Calculated properties

According to DFT-HSE06, interstitial N2 in a-InGaZnO with In:Ga:Zn = 2:3:1 (at a site beside a void where it rests at charge 0 as an N2 molecule, with N bonded to no metal, and N bonded to no metal, Fermi level at the conduction band minimum, against N2 gas) (remark: a learned potential made the glass; not checked against measurements; without dispersion; one site in one model) has an E_f (q = 0) of 0.21 eV.